[r2SCAN+rVV10] C10H18AgN3O6 in P-1: splitting of the top two valence bands = 0.01 eV